Computed values

Formula	System	Method	Remark	Result
hydroxylated (0001) surface of α-Al2O3 at a bridging OH coverage of 15.3 nm⁻²	band of the bend of OH bonded to two Al (the highest in wavenumber of 3 such; one mode per cell) at the reacting site after the step O-H* + O-Hf(OH)3* → (O)2Hf(OH)2* + H2O (earlier: HfCl4 binds at O-H and loses Cl as HCl, then H2O replaces the grafted group's Cl with OH, releasing HCl (three times)), 1.4 nm² cell	r2SCAN+rVV10	not checked against measurements; the product may have lower forms	infrared intensity I_⊥ (per cell, field perpendicular to the surface plane) 29 km/mol
wz-AlN:Ca,Sn with 4.17% Ca and 4.17% Sn as percentages of all cation sites	stress-free, one quasi-random Al44Ca2Sn2N48 cell, uniform polarization reversal through the layered hexagonal structure	r2SCAN	the same calculation in r2SCAN+rVV10 missed its lab check; real films switch at far lower fields	intrinsic coercive field from max. dE/dP along the path, forward switching 30.9 MV/cm; E_c (intrinsic, max. path slope, backward) 31.2 MV/cm